{"formula": "monoclinic K2Li2CeSe4", "sg": "C2/m", "xc": "r²SCAN+rVV10", "distance to the next valence band [eV]": 0.03}